Computed values

formula & symmetry & system & theory & remark & result \\
\hline
tetragonal (P42/nmc) Hf0.5Zr0.5O2 with Ba on 6.25% of the cation sites and compensating vacancies on 3.12% of the O sites & - & clamped to the polar phase's (111) plane at 0% biaxial strain, in its own lowest orientation, one quasi-random Hf15Zr15Ba2O62 cell & HSE06 on r2SCAN+rVV10 geometries & not checked against measurements; the tetragonal cell is distorted, and is tetragonal only on average & theoretical bandgap (counting any defect levels) 5.54 eV \\
AlTi$_2$N & P6$_3$/mmc, #194 & Y diffusing by the vacancy mechanism, on Al's site, paired with a vacancy of Al & optB86b-vdW on r2SCAN geometries & the same calculation in r2SCAN missed its lab check; an upper bound & Q at fixed vacancy concentration 0.38 eV \\